DFT results

a mean-field microkinetic model on optB88-vdW//rev-vdW-DF2 (worse than guessing on published processes) predicts that the thermal ALD recipe for Al3Sc with ScBr3 first, Al(N(CH3)2)3 second and H2 third on (111)-oriented, Al/Sc-terminated Al3Sc (doses: 10 Pa for 2 s then 100 Pa for 10 s then 100 Pa for 10 s, with 5 s purges) (remark: this model missed its lab check; saturation is unsure, as dense layers rebuild the surface; no growth of Al3Sc, with solid ScN favoured; that may be false, as this functional puts deposition too far uphill) has a net per-cycle Al growth at 100 °C of 0.00 atoms/nm² and a net per-cycle Sc growth at 100 °C of 0.00 atoms/nm². a mean-field microkinetic model on optB88-vdW//rev-vdW-DF2 (worse than guessing on published processes) predicts that thermal atomic layer deposition of Al3Ti from TiF4, followed by Al(CH3)3 and then H2, on the Al-terminated Al3Ti(110) surface (doses: 10 Pa for 2 s then 100 Pa for 10 s then 100 Pa for 10 s, with 5 s purges) (remark: this model missed its lab check; saturation is unsure, as dense layers rebuild the surface; no growth of Al3Ti, with solid TiC favoured; that may be false, as this functional puts deposition too far uphill; not yet steady) has a net per-cycle Al growth at 100 °C of 0.048 atoms/nm², a net per-cycle Ti growth at 100 °C of 0.097 atoms/nm², a net per-cycle Al growth at 200 °C of -0.019 atoms/nm² and a net per-cycle Ti growth at 200 °C of 0.011 atoms/nm². a mean-field microkinetic model on RPBE//rev-vdW-DF2 (worse than guessing on published processes) gives thermal ALD of RuAl on Al-terminated RuAl(100) from Ru(tmm)(CO)3, then AlH(CH3)2 (doses: 10 Pa for 2 s then 100 Pa for 10 s, with 5 s purges, tmm: trimethylenemethane) (remark: this model missed its lab check; growth from the precursor alone may be false; the model has no sink for the precursor's carbon, so any that stays limits growth; no growth of RuAl, with solid Al2O3 favoured; that may be false, as this functional puts deposition too far uphill; not yet steady) a net per-cycle Al growth at 200 °C of 0.26 atoms/nm² and a net per-cycle Ru growth at 200 °C of 0.00 atoms/nm². a mean-field microkinetic model on rev-vdW-DF2 (worse than guessing on published processes) predicts that the thermal ALD recipe for CoAl that doses Co(acac)3 first, Al(CH3)3 second and H2 last onto (110)-oriented, Al/Co-terminated CoAl (doses: 10 Pa for 2 s then 100 Pa for 10 s then 100 Pa for 10 s, with 5 s purges, acac: acetylacetonate) (remark: this model missed its lab check; the model has no sink for the precursor's carbon, so any that stays limits growth; self-limited growth, off the film's composition) has a net per-cycle Al growth at 400 °C of 5.9 atoms/nm² and a net per-cycle Co growth at 400 °C of 0.67 atoms/nm². a mean-field microkinetic model on rev-vdW-DF2 (worse than guessing on published processes) gives thermal ALD of Al3Ta on Al-terminated Al3Ta(110) using TaI5 and then Al(CH3)3 (doses: 10 Pa for 2 s then 100 Pa for 10 s, with 5 s purges) (remark: this model missed its lab check; growth from the precursor alone may be false; saturation is unsure, as dense layers rebuild the surface; no growth of Al3Ta, with solid TaC favoured; that may be false, as this functional puts deposition too far uphill) a net per-cycle Al growth at 200 °C of 0.00 atoms/nm², a net per-cycle Ta growth at 200 °C of 0.00 atoms/nm², a net per-cycle Al growth at 300 °C of 0.00 atoms/nm² and a net per-cycle Ta growth at 300 °C of 0.00 atoms/nm². a mean-field microkinetic model on r²SCAN+rVV10//rev-vdW-DF2 (worse than guessing on published processes) predicts that thermal ALD of CuAl2 on Al-terminated θ-CuAl2(001) from Cu(P(CH3)3)(acac), then AlI3, then H2 (doses: 10 Pa for 2 s then 100 Pa for 10 s then 100 Pa for 10 s, with 5 s purges, acac: acetylacetonate) (remark: this model missed its lab check; the precursor already loosens a ligand as it lands; the model has no sink for the precursor's carbon, so any that stays limits growth; saturation is unsure, as dense layers rebuild the surface; no growth of CuAl2, with solid Al2O3 favoured; that may be false, as this functional puts deposition too far uphill) has a net per-cycle Al growth at 100 °C of 0.00 atoms/nm², a net per-cycle Cu growth at 100 °C of 0.00 atoms/nm², a net per-cycle Al growth at 200 °C of 0.00 atoms/nm², a net per-cycle Cu growth at 200 °C of 0.00 atoms/nm², a net per-cycle Al growth at 300 °C of 0.00 atoms/nm² and a net per-cycle Cu growth at 300 °C of 0.00 atoms/nm². a mean-field microkinetic model on RPBE//rev-vdW-DF2 (worse than guessing on published processes) gives IrAl-on-IrAl(110) thermal ALD (Al/Ir-terminated starting surface, IrCl(CO)3 pulse, then Al(CH3)3 pulse, then H2 pulse) (doses: 10 Pa for 2 s then 100 Pa for 10 s then 100 Pa for 10 s, with 5 s purges) (remark: this model missed its lab check; growth from the precursor alone may be false; the model has no sink for the precursor's carbon, so any that stays limits growth; saturation is unsure, as dense layers rebuild the surface; unlimited, CVD-like growth from an endless supply of gas, off the film's composition, with solid C favoured) a net per-cycle Al growth at 400 °C of 0.89 atoms/nm² and a net per-cycle Ir growth at 400 °C of 26 atoms/nm². a mean-field microkinetic model on r²SCAN+rVV10//rev-vdW-DF2 (worse than guessing on published processes) gives the TiAl thermal ALD recipe (first pulse: Ti(CH3)Cl3, second pulse: Al(CH3)3, substrate: Al-terminated γ-TiAl(110)) (doses: 10 Pa for 2 s then 100 Pa for 10 s, with 5 s purges) (remark: this model missed its lab check; growth from the precursor alone may be false; the model has no sink for the precursor's carbon, so any that stays limits growth; saturation is unsure, as dense layers rebuild the surface; the slab's lower magnetic state isn't used; no growth of TiAl, with solid TiC favoured; that may be false, as this functional puts deposition too far uphill; not yet steady) a net per-cycle Al growth at 100 °C of -0.0087 atoms/nm² and a net per-cycle Ti growth at 100 °C of 0.00 atoms/nm².